TM run on tetragonal PbPd5P (#123) finished: density of states within about 0.2 eV of the Fermi level = 0.410 states/eV per atom
MACE-MPA-0 (machine-learned potential) run on cubic MnLa3Mg (#221) finished: volume = 30.5 Å³ per atom
HSE06 hybrid DFT run on orthorhombic HgMgCd4Se4Te2 (#25), P = 3 GPa finished: calculated band gap = 1.26 eV
r2SCAN meta-GGA run on trigonal Sn3SeTe2 (#164), -1% uniaxial strain parallel to [0001] finished: mean transverse strain = 0.318 %
HISS run on rhombohedral Al4AgCo2Ir (#166) (remark: doubtful: the cells may be in different spin or electronic states, so their differences needn't come from the stated change) finished: volume = 12.8 Å³ per atom
vdW-DF-C09 run on cubic CuIr3N (#221) finished: formation energy = 0.51 eV per atom
r2SCAN meta-GGA run on ZrNI, 2D sheet finished: electron affinity = 3.95 eV
r2SCAN meta-GGA run on tetragonal RhCdSi2 (#129) finished: density of states within about 0.2 eV of the Fermi level = 0.282 states/eV per atom
MACE-MPA-0 (machine-learned potential) run on trigonal WNb3Si2C6 (#156) finished: bulk modulus = 170 GPa
r2SCAN+D3(BJ) run on monoclinic VWMo2Se5Te3 (#6), P = 3 GPa (remark: doubtful: the average over energy may be far from the value at the Fermi level itself, and can even change the other way) finished: density of states within about 0.4 eV of the Fermi level = 0.366 states/eV per atom
HSE06+D3 run on orthorhombic ordered InOCl0.5Br0.5 (#25) finished: calculated band gap = 3.46 eV
r2SCAN meta-GGA run on trigonal ordered Pb2MgSe2.5Te0.5 (#164) finished: formation energy = -0.84 eV per atom